Ruddlesden-Popper BaLa2Fe2O7: theory against experiment

### Lattice constant a
| source | value | notes |
|---|---|---|
| PBE+U | 3.979 Å | calculated |
| measured | 3.95 Å | tetragonal, approximate value |